Computed values

Q: What does ωB97X-D3(BJ) give for the ligand redistribution WH$_2$Cl$_4$(g) + SiH$_4$(g) → WH$_3$Cl$_3$(g) + SiH$_3$Cl(g)?
A: The W-Cl distance (reacting bond in the first reactant) is 2.29 Å, the W-Cl Mayer bond order (reacting bond in the first reactant) is 1.09, the Hirshfeld charge on the W in the first reactant is 0.48 e, the Si-H distance (reacting bond in the second reactant) is 1.48 Å, the Si-H Mayer bond order (reacting bond in the second reactant) is 0.96 and the Hirshfeld charge on the Si in the second reactant is 0.29 e.

Task: estimate the ωB97X-D3(BJ) result for the protolytic elimination of HBr from WBr3Cl2 + HCl to form WBr2Cl3 in the gas phase.
Answer: W-Cl distance (new bond in the first product) 2.22 Å, W-Cl Mayer bond order (new bond in the first product) 1.24, Hirshfeld charge on the W in the first product 0.46 e, H-Br distance (new bond in the second product) 1.42 Å and H-Br Mayer bond order (new bond in the second product) 0.99